First-principles data

[r2SCAN+rVV10//rev-vdW-DF2] Al(CH3CH(CH3)O)Cl2* on Al-terminated Al3Ti(110) (remark: the same calculation in rev-vdW-DF2 missed its lab check on binding energies): harmonic Gibbs free energy of adsorption at 10 Pa and 200 °C = -1.40 eV, harmonic Gibbs free energy of adsorption at 10 Pa and 300 °C = -1.11 eV, harmonic Gibbs free energy of adsorption at 10 Pa and 400 °C = -0.83 eV
[r2SCAN+rVV10//rev-vdW-DF2] CH3Cl adsorbed on the Mo(110) surface (remark: the same calculation in rev-vdW-DF2 missed its lab check on binding energies): harmonic Gibbs free energy of adsorption at 10 Pa and 200 °C = 0.31 eV, harmonic Gibbs free energy of adsorption at 10 Pa and 300 °C = 0.53 eV, harmonic Gibbs free energy of adsorption at 10 Pa and 400 °C = 0.75 eV
[optB88-vdW//rev-vdW-DF2] MoI4 adsorbate on a Mo/Si-terminated (110) slab of tetragonal MoSi2 (remark: the same calculation in rev-vdW-DF2 missed its lab check on binding energies): harmonic Gibbs free energy of adsorption at 10 Pa and 200 °C = -4.36 eV, harmonic Gibbs free energy of adsorption at 10 Pa and 300 °C = -4.05 eV, harmonic Gibbs free energy of adsorption at 10 Pa and 400 °C = -3.75 eV
[r2SCAN+rVV10//rev-vdW-DF2] SiCl2(CH3)2 adsorbed on the Ru(0001) surface (remark: the same calculation in rev-vdW-DF2 missed its lab check on binding energies): harmonic Gibbs free energy of adsorption at 10 Pa and 200 °C = 0.30 eV, harmonic Gibbs free energy of adsorption at 10 Pa and 300 °C = 0.55 eV, harmonic Gibbs free energy of adsorption at 10 Pa and 400 °C = 0.79 eV
[RPBE//rev-vdW-DF2] AlH2(N(CH3)2) adsorbed on Al-terminated Al3Ta(110) (remark: the same calculation in rev-vdW-DF2 missed its lab check on binding energies): harmonic Gibbs free energy of adsorption at 10 Pa and 200 °C = -0.15 eV, harmonic Gibbs free energy of adsorption at 10 Pa and 300 °C = 0.13 eV, harmonic Gibbs free energy of adsorption at 10 Pa and 400 °C = 0.41 eV
[r2SCAN+rVV10//rev-vdW-DF2] IrO2 adsorbed on the Ir(111) surface (remark: the same calculation in rev-vdW-DF2 missed its lab check on binding energies): harmonic Gibbs free energy of adsorption at 10 Pa and 200 °C = -3.25 eV, harmonic Gibbs free energy of adsorption at 10 Pa and 300 °C = -2.97 eV, harmonic Gibbs free energy of adsorption at 10 Pa and 400 °C = -2.70 eV
[r2SCAN+rVV10//rev-vdW-DF2] CH3C(O)NCH2 adsorbed on the Cu(111) surface (remark: the same calculation in rev-vdW-DF2 missed its lab check on binding energies): harmonic Gibbs free energy of adsorption at 10 Pa and 200 °C = -0.36 eV, harmonic Gibbs free energy of adsorption at 10 Pa and 300 °C = -0.07 eV, harmonic Gibbs free energy of adsorption at 10 Pa and 400 °C = 0.22 eV
[optB88-vdW//rev-vdW-DF2] cyclo[C(CH2)CHCHCHCH](ads) on Pt(111) (remark: the same calculation in rev-vdW-DF2 missed its lab check on binding energies): harmonic Gibbs free energy of adsorption at 10 Pa and 200 °C = -1.70 eV, harmonic Gibbs free energy of adsorption at 10 Pa and 300 °C = -1.40 eV, harmonic Gibbs free energy of adsorption at 10 Pa and 400 °C = -1.11 eV
[rev-vdW-DF2] SiBr3I adsorbed on Si-terminated NbSi2(10-12) (remark: this method missed its lab check on binding energies): harmonic Gibbs free energy of adsorption at 10 Pa and 200 °C = 0.63 eV, harmonic Gibbs free energy of adsorption at 10 Pa and 300 °C = 0.90 eV, harmonic Gibbs free energy of adsorption at 10 Pa and 400 °C = 1.15 eV
[r2SCAN+rVV10//rev-vdW-DF2] CH3C(CH3)O adsorbed on the Co(0001) surface (remark: the same calculation in rev-vdW-DF2 missed its lab check on binding energies): harmonic Gibbs free energy of adsorption at 10 Pa and 200 °C = 0.17 eV, harmonic Gibbs free energy of adsorption at 10 Pa and 300 °C = 0.45 eV, harmonic Gibbs free energy of adsorption at 10 Pa and 400 °C = 0.73 eV
[r2SCAN+rVV10//rev-vdW-DF2] atomic F adsorbate on the Mo5Si3(110) surface with Si termination (remark: the same calculation in rev-vdW-DF2 missed its lab check on binding energies): harmonic Gibbs free energy of adsorption at 10 Pa and 200 °C = -3.90 eV, harmonic Gibbs free energy of adsorption at 10 Pa and 300 °C = -3.70 eV, harmonic Gibbs free energy of adsorption at 10 Pa and 400 °C = -3.49 eV
[r2SCAN+rVV10//rev-vdW-DF2] Co(CH2CHCH2)(CO)3 adspecies on the Si termination of CoSi2(111) (remark: the same calculation in rev-vdW-DF2 missed its lab check on binding energies; an adsorbed state has a lower form, perhaps behind a barrier): harmonic Gibbs free energy of adsorption at 10 Pa and 200 °C = 0.70 eV, harmonic Gibbs free energy of adsorption at 10 Pa and 300 °C = 0.96 eV, harmonic Gibbs free energy of adsorption at 10 Pa and 400 °C = 1.22 eV
[RPBE//rev-vdW-DF2] WBr4 adsorbed on W(110) (remark: the same calculation in rev-vdW-DF2 missed its lab check on binding energies; some starts fell apart, so it may be short-lived): harmonic Gibbs free energy of adsorption at 10 Pa and 200 °C = -2.17 eV, harmonic Gibbs free energy of adsorption at 10 Pa and 300 °C = -1.88 eV, harmonic Gibbs free energy of adsorption at 10 Pa and 400 °C = -1.59 eV
[r2SCAN+rVV10//rev-vdW-DF2] SiH2F2 adsorbed on Si-terminated ZrSi2(021) (axes c < a < b) (remark: the same calculation in rev-vdW-DF2 missed its lab check on binding energies): harmonic Gibbs free energy of adsorption at 10 Pa and 200 °C = 0.79 eV, harmonic Gibbs free energy of adsorption at 10 Pa and 300 °C = 1.02 eV, harmonic Gibbs free energy of adsorption at 10 Pa and 400 °C = 1.25 eV
[rev-vdW-DF2] NO adsorbed on Ni-terminated δ-Ni2Si(100) (axes b < a < c) (remark: this method missed its lab check on binding energies): harmonic Gibbs free energy of adsorption at 10 Pa and 200 °C = -1.01 eV, harmonic Gibbs free energy of adsorption at 10 Pa and 300 °C = -0.78 eV, harmonic Gibbs free energy of adsorption at 10 Pa and 400 °C = -0.55 eV
[rev-vdW-DF2] CH3OH adsorbed on the ScSi (010) face terminated by scandium and silicon (c axis shortest, b axis longest) (remark: this method missed its lab check on binding energies; the program warned about an electronic state): harmonic Gibbs free energy of adsorption at 10 Pa and 200 °C = 0.21 eV, harmonic Gibbs free energy of adsorption at 10 Pa and 300 °C = 0.43 eV, harmonic Gibbs free energy of adsorption at 10 Pa and 400 °C = 0.66 eV